Simulation summary

güggenite (Cu2MgO3), (001) surface plane, Mg-terminated, with O and 2 Cu beneath / DFT-r2SCAN / unoccupied surface-state depth (Ec − Ess): 0.42 eV / tensile surface stress τ averaged over in-plane directions: 0.9 N/m
(010) NH4NaMnP2O7·3H2O surface in Cc, monoclinic, H-terminated, with 2 H beneath / r2SCAN+U / unoccupied surface-state depth (Ec − Ess): 0.18 eV / tensile surface stress τ averaged over in-plane directions: 0.7 N/m
AuCrS2 in R-3m, (01-15) surface, ending in half a plane of Au over S / DFT-r2SCAN / unoccupied surface-state depth (Ec − Ess): 0.13 eV / tensile surface stress τ averaged over in-plane directions: 0.5 N/m
(001) Ba2CaWN4 surface in Fddd, orthorhombic, Ba-terminated, with Ca beneath / DFT-r2SCAN / unoccupied surface-state depth (Ec − Ess): 0.66 eV / tensile surface stress τ averaged over in-plane directions: 0.2 N/m
(100) ordered CdSiAs1.5P0.5 surface in C2, monoclinic, terminated by a half layer of As, with CdSi beneath / DFT-r2SCAN / unoccupied surface-state depth (Ec − Ess): 0.36 eV / tensile surface stress τ averaged over in-plane directions: 1.3 N/m
(11-20) delafossite CuCrO2 surface, CuCrO2-terminated, with CuCrO2 beneath / r2SCAN+U / unoccupied surface-state depth (Ec − Ess): 0.78 eV / tensile surface stress τ averaged over in-plane directions: 0.5 N/m
(001) CaAl2Se2S2 surface in Cccm, orthorhombic, terminated by a half layer of Ca, with Se beneath / DFT-r2SCAN / unoccupied surface-state depth (Ec − Ess): 0.32 eV / tensile surface stress τ averaged over in-plane directions: -0.1 N/m
(2-21) CuNi9O10 surface in P-1, triclinic, CuNi9O10-terminated, with CuNi9O10 beneath / r2SCAN+U / unoccupied surface-state depth (Ec − Ess): 0.15 eV / tensile surface stress τ averaged over in-plane directions: 4.4 N/m
(111) CsCdAuS2 surface in Cmme, orthorhombic, terminated by a half layer of Au, with Cs beneath / r2SCAN+rVV10 / unoccupied surface-state depth (Ec − Ess): 0.40 eV / tensile surface stress τ averaged over in-plane directions: 0.0 N/m
(101) Ba2ZnF6 surface in I4/mmm, tetragonal, terminated by a half layer of F, with Ba beneath / DFT-r2SCAN / unoccupied surface-state depth (Ec − Ess): 0.23 eV / tensile surface stress τ averaged over in-plane directions: 0.0 N/m
(001) ordered K0.75Li0.25Si surface in Pnma, orthorhombic, terminated by 2 K, with KSi beneath / DFT-r2SCAN / unoccupied surface-state depth (Ec − Ess): 0.23 eV / tensile surface stress τ averaged over in-plane directions: 0.4 N/m
(01-12) Ca4PdO6 surface in R-3c, rhombohedral, terminated by a half layer of Ca, with O beneath / DFT-r2SCAN / unoccupied surface-state depth (Ec − Ess): 0.31 eV / tensile surface stress τ averaged over in-plane directions: 1.6 N/m